DFT results

hafnium (space group P6_3/mmc), Cr substitutional / r²SCAN / magnetic moment on the Cr atom: 3.58 Bohr magnetons / trace of the relaxation volume tensor: -5.9 Å^3 / closest Cr-Hf contact: 3.09 Å